We ran PBE0+SOC on monoclinic Ag2Na4Rb2S3O [Pm] (remark: doubtful: the cell and its end members may not have kept one structure) and found that its energy of mixing from RbNa2AgO2 and RbNa2AgS2 in the Pnnm structure is 17.33 meV/atom.